crystal, case, theory, result
Ca (111)/TaC (001) (rock salt type), -, r2SCAN+rVV10, interface separation energy 1.78 J/m2; interfacial work of adhesion (bounded above by 2γ of the metal) 1.12 J/m2; equilibrium wetting angle θ_eq 0 deg; interfacial distance 2.44 angstrom
chlorine interstitial at the interface between InAs and the GaSb(001) substrate, incorporated dose: 1.33x10^14 at/cm2, r²SCAN, "energy of the interstitial configuration at the interface, measured from the primary interface site 0.00 eV; energy of the interstitial configuration in the interior of the InAs layer, measured from the primary interface site 0.21 eV"